PET-OMat-S (machine-learned potential) run on MoTiS4 in P-4m2 (remark: without LO-TO splitting) finished: highest optical phonon frequency at Γ = 383 cm⁻¹
PET-MAD-S 1.6+D3(BJ) (machine-learned potential) run on ScGaZnO4 in R3m (remark: without LO-TO splitting) finished: highest optical phonon frequency at Γ = 674 cm⁻¹
r2SCAN+rVV10 run on 1T-tin(IV) selenide in P-3m1 (remark: without LO-TO splitting) finished: highest optical phonon frequency at Γ = 250 cm⁻¹
PBE run on BaMg2PAs in P4mm (remark: without LO-TO splitting) finished: highest optical phonon frequency at Γ = 363 cm⁻¹